compound  symmetry  theory  volume [Å³ per atom]
CuCNSe  R3m  GGA-PBEsol  19.1